r²SCAN+rVV10 on r²SCAN geometries predicts that interstitial La in a-Si:H with 10 at.% H (EF at midgap) (remark: not checked against measurements; a learned potential made the glass) has a most stable charge state of 1 e.
PBEsol on r²SCAN geometries predicts that interstitial Cu in a-Si:H with 10 at.% H (EF at midgap) (remark: not checked against measurements; a learned potential made the glass) has a most stable charge state of 1 e.
PBEsol on r²SCAN geometries gives an extra Li atom in amorphous Sc2O3 (Fermi level at mid-gap) (remark: not checked against measurements; a learned potential made the glass) a most stable charge state of 1 e.
HSE06 on r²SCAN geometries gives an extra Ru atom in amorphous MgSiO3 (Fermi level at mid-gap) (remark: not checked against measurements; a learned potential made the glass) a most stable charge state of 1 e.
HSE06 on r²SCAN geometries predicts that Cu interstitial in a-Ta₃N₅ (EF at midgap) (remark: not checked against measurements; a learned potential made the glass) has a most stable charge state of 1 e.
DD-PBE0 on r²SCAN geometries predicts that Mg_i in CDO (SiCOH), CH3/Si = 2/3 (EF at midgap) (remark: not checked against measurements; the glass is a bond-switching model) has a most stable charge state of 2 e.
r2SCAN predicts that an interstitial indium impurity in amorphous hydrogenated silicon-rich nitride (SiN:H, 13% H) (EF at midgap) (remark: not checked against measurements; the glass is a bond-switching model) has a most stable charge state of 1 e.
r²SCAN+rVV10 on r²SCAN geometries gives K_i in CDO (SiCOH), CH3/Si = 2/3 (EF at midgap) (remark: not checked against measurements; the glass is a bond-switching model) a most stable charge state of 1 e.
r²SCAN+rVV10 on r²SCAN geometries predicts that Ru interstitial in a-Si₄O₅N₂ (EF at midgap) (remark: not checked against measurements; a learned potential made the glass) has a most stable charge state of 0.00 e.
HSE06 on r²SCAN geometries gives Ni_i at the 90° C-core Shockley partial in the basal plane of hexagonal carborundum in #186 (4H polytype, Burgers vector 1/3⟨1-100⟩, line along ⟨11-20⟩, glide plane (0001), core structure: glide set, with the double-period reconstruction, one defect per 12.3 Å of line) (remark: not checked against measurements) a most stable charge state (at the core, Fermi level at mid-gap) of 0.00 e, a most stable charge state (in the bulk, Fermi level at mid-gap) of 0.00 e, a transition level above the bulk valence band (+1/0, at the core) of 1.01 eV, a transition level above the bulk valence band (0/-1, at the core) of 2.13 eV, a transition level above the bulk valence band (+2/+1, in the bulk) of 0.38 eV and a transition level above the bulk valence band (+1/0, in the bulk) of 0.70 eV.
HSE06 on r²SCAN geometries predicts that Al interstitial at the 90° Shockley partial dislocation in cubic elemental silicon in #227 (Burgers vector 1/6⟨112⟩, line along ⟨110⟩, glide plane (111), core structure: glide set, with the double-period reconstruction, one defect per 15.4 Å of line) (remark: not checked against measurements) has a most stable charge state (at the core, Fermi level at mid-gap) of 1 e, a most stable charge state (in the bulk, Fermi level at mid-gap) of 1 e and a transition level above the bulk valence band (+2/+1, in the bulk) of 0.22 eV.
DD-PBE0 on r²SCAN geometries predicts that La interstitial in a-TiO₂ (EF at midgap) (remark: not checked against measurements; a learned potential made the glass) has a most stable charge state of 3 e.